Simulation summary

Task: estimate the r2SCAN+rVV10 result for Ca3PbSe4 [Pm-3m].
Answer: D_calc 4.99 g/cc, E_hull (compound itself excluded from the hull) 13 meV per atom and energy of cohesion 4.48 eV atom⁻¹

Task: estimate the r2SCAN+rVV10 result for Rb2ThF6 [No. 189].
Answer: D_calc 5.63 g/cc, E_hull (compound itself excluded from the hull) -31 meV per atom and energy of cohesion 5.40 eV atom⁻¹

Experiment gives CaSO4 (Cmcm) a density of 2.963 g/cm³ (anhydrite, single crystal, 298 K) and a cohesive energy of 2887.8 kJ/mol (298 K, standard enthalpy of atomisation).
Q: What does r²SCAN give for CaSO4 [Cmcm]?
A: The D_calc is 2.73 g/cc, the E_hull (compound itself excluded from the hull) is 40 meV per atom and the energy of cohesion is 5.09 eV atom⁻¹.

Q: What does PBEsol give for Li4CuCl5 [No. 12]?
A: The D_calc is 2.76 g/cc.

Task: estimate the PBE result for Gd2MgZn [P4/mmm].
Answer: D_calc 6.51 g/cc, energy of cohesion 2.72 eV atom⁻¹ and electronic density of states at the Fermi level N(EF) 1.09 per eV per atom

Task: estimate the r²SCAN result for Ni3Be4 [No. 148].
Answer: D_calc 5.84 g/cc, E_hull (compound itself excluded from the hull) 24 meV per atom, energy of cohesion 4.56 eV atom⁻¹ and electronic density of states at the Fermi level N(EF) 0.38 per eV per atom

As measured, Rb2S (Fm-3m) has a density of 2.912 g/cm³ (given as specific gravity) and a cohesive energy of 2.75 eV per atom (heats of formation).
Task: estimate the r2SCAN+rVV10 result for Ni2In-type Rb2S [No. 194].
Answer: D_calc 3.55 g/cc, E_hull (compound itself excluded from the hull) 30 meV per atom and energy of cohesion 2.78 eV atom⁻¹

Q: What does PBE give for Mg2Co3Si [No. 166]?
A: The D_calc is 5.30 g/cc, the E_hull (compound itself excluded from the hull) is -24 meV per atom, the energy of cohesion is 4.02 eV atom⁻¹ and the electronic density of states at the Fermi level N(EF) is 1.12 per eV per atom.

Task: estimate the r²SCAN result for LuCuAl2 [No. 63].
Answer: D_calc 7.08 g/cc, energy of cohesion 4.33 eV atom⁻¹ and electronic density of states at the Fermi level N(EF) 0.309 per eV per atom

Q: What does r²SCAN give for RbSbOF4 [P-1]?
A: The D_calc is 3.94 g/cc and the energy of cohesion is 3.97 eV atom⁻¹.

Task: estimate the r²SCAN result for TlBiF6 [No. 38].
Answer: D_calc 8.65 g/cc, E_hull (compound itself excluded from the hull) 35 meV per atom and energy of cohesion 3.48 eV atom⁻¹

Task: estimate the PBE result for K2TiOS2 [No. 36] (without spin polarization).
Answer: D_calc 2.02 g/cc and energy of cohesion 4.50 eV atom⁻¹

Task: estimate the r2SCAN+rVV10 result for Cs2LiVI6 [No. 164].
Answer: D_calc 4.70 g/cc, E_hull (compound itself excluded from the hull) -6 meV per atom and energy of cohesion 2.99 eV atom⁻¹

Q: What does r²SCAN give for Ir2NiSi [No. 140]?
A: The D_calc is 15.12 g/cc, the E_hull (compound itself excluded from the hull) is -5 meV per atom, the energy of cohesion is 6.33 eV atom⁻¹ and the electronic density of states at the Fermi level N(EF) is 0.43 per eV per atom.

Task: estimate the r²SCAN result for Li6NiN3 [No. 63].
Answer: D_calc 2.29 g/cc, energy of cohesion 3.16 eV atom⁻¹ and electronic density of states at the Fermi level N(EF) 0.16 per eV per atom

Task: estimate the r2SCAN+U result for Cr2SiO7 [P1].
Answer: D_calc 3.38 g/cc

When VOF3 (phase not stated) is measured, the density is 2.459 g/cm³ (293 K, pycnometry).
Q: What does r2SCAN+D4 give for VOF3 [No. 102]?
A: The D_calc is 3.25 g/cc and the E_hull (compound itself excluded from the hull) is -30 meV per atom.

Task: estimate the r2SCAN+rVV10 result for Pb2F7 [I4/m].
Answer: D_calc 6.61 g/cc and energy of cohesion 3.52 eV atom⁻¹

As measured, Li4SnS4 (orthorhombic, Pnma) has a density of 2.552 g/cm³ (X-ray density).
Task: estimate the r²SCAN result for Li4SnS4 [No. 121].
Answer: D_calc 2.37 g/cc and energy of cohesion 3.54 eV atom⁻¹

Task: estimate the r²SCAN result for GdGa2 [No. 191].
Answer: D_calc 7.72 g/cc, energy of cohesion 3.98 eV atom⁻¹ and electronic density of states at the Fermi level N(EF) 0.36 per eV per atom

Experimentally, Ga2Te3 (F-43m) has a cohesive energy of 3.04 eV per atom (heats of formation). Experimentally, Ga2Te3 (cubic, F-43m) has a density of 5.57 g/cm³ (298 K).
Task: estimate the r2SCAN+rVV10 result for Ga2Te3 [Imm2].
Answer: D_calc 5.54 g/cc, E_hull (compound itself excluded from the hull) 11 meV per atom and energy of cohesion 3.09 eV atom⁻¹

Task: estimate the r²SCAN result for Rb3La2AuO4 [No. 166].
Answer: D_calc 5.95 g/cc, E_hull (compound itself excluded from the hull) 58 meV per atom and energy of cohesion 4.75 eV atom⁻¹

Q: What does r²SCAN give for Ta4CN3 [No. 221]?
A: The D_calc is 15.04 g/cc, the E_hull (compound itself excluded from the hull) is 284 meV per atom, the energy of cohesion is 7.63 eV atom⁻¹ and the electronic density of states at the Fermi level N(EF) is 0.39 per eV per atom.

Task: estimate the r²SCAN result for Li5Pt2 [No. 166].
Answer: D_calc 7.34 g/cc, E_hull (compound itself excluded from the hull) 23 meV per atom, energy of cohesion 3.21 eV atom⁻¹ and electronic density of states at the Fermi level N(EF) 0.22 per eV per atom

Task: estimate the r²SCAN result for Cr2AsO6 [No. 12].
Answer: D_calc 5.36 g/cc and energy of cohesion 4.92 eV atom⁻¹

Task: estimate the r²SCAN result for YMnGe [P63/mmc].
Answer: D_calc 5.97 g/cc, energy of cohesion 4.33 eV atom⁻¹ and electronic density of states at the Fermi level N(EF) 0.596 per eV per atom

Task: estimate the PBE result for NaF2 [No. 139].
Answer: D_calc 2.59 g/cc, E_hull (compound itself excluded from the hull) 35 meV per atom, energy of cohesion 2.94 eV atom⁻¹ and electronic density of states at the Fermi level N(EF) 0.20 per eV per atom

Q: What does r2SCAN+rVV10 give for CrVO5 [No. 62]?
A: The D_calc is 3.53 g/cc and the energy of cohesion is 5.46 eV atom⁻¹.

Task: estimate the r2SCAN+U+rVV10 result for FeOBr [No. 29].
Answer: D_calc 3.86 g/cc and E_hull (compound itself excluded from the hull) 96 meV per atom

Q: What does r²SCAN give for ThFe12 [No. 191]?
A: The D_calc is 8.55 g/cc, the E_hull (compound itself excluded from the hull) is 98 meV per atom, the energy of cohesion is 4.66 eV atom⁻¹ and the electronic density of states at the Fermi level N(EF) is 0.49 per eV per atom.

Experimentally, Tl2O3 (Ia-3) has a density of 9.65 g/cm³ (288 to 298 K, brown form) and a cohesive energy of 3.12 eV per atom (heats of formation).
Task: estimate the r²SCAN result for Tl2O3 [No. 12].
Answer: D_calc 10.05 g/cc, E_hull (compound itself excluded from the hull) 74 meV per atom and energy of cohesion 3.25 eV atom⁻¹

Q: What does r2SCAN+U give for Mn3CrO8 [No. 1]?
A: The D_calc is 4.19 g/cc and the E_hull (compound itself excluded from the hull) is 34 meV per atom.